First-principles data

compound, case, method, Al-C bond length of the newly formed bond in the product [Å], Al-H bond length of the newly formed bond in the product [Å]
4H-SiC(000-1):H, "reaction AlCH3(g) + H* → AlH(CH3)* (insertion in a surface bond) at a surface C atom, periodic surface cell, 0.98 nm²", r2SCAN+rVV10, 1.94, 1.59